DFT results

[LDA] tetragonal ZrHfSr2S2O4 (space group I4/m, no. 87): theoretical energy band gap = 2.49 eV